First-principles data

## orthorhombic LaLuZr2O7 (Imma)
r²SCAN0 results
theoretical band gap: 5.70 eV